## 180° DW on (11-20) in wurtzite-type CdS, the armchair inversion boundary, at -3% biaxial strain across the polar axis
r2SCAN+rVV10 results
mean Cd bond length inside a domain: 2.510 Å
Cd mean bond length (domain wall): 2.508 Å
average bond distance around Cd in the transition state of domain-wall migration: 2.499 Å

## defect-pyrochlore CdSnO3, stress-free, space group Fd-3m
r2SCAN+rVV10 results
remark: not checked against measurements; the defect-pyrochlore cell's phonons weren't tested
avg. bond distance for Cd: 2.434 Å
effective number of neighbours coordinating cadmium: 6
avg. bond distance for Sn: 2.050 Å
effective number of neighbours coordinating tin: 6

## the 180° domain wall on (31-40) in wurtzite CdSe, an IDB* with a kink every 3½ cells, whose step moves those kinks, at +3% biaxial strain across the polar axis
r2SCAN+rVV10 results
mean Cd bond length inside a domain: 2.673 Å
Cd mean bond length (domain wall): 2.679 Å
average bond distance around Cd in the transition state of domain-wall migration: 2.689 Å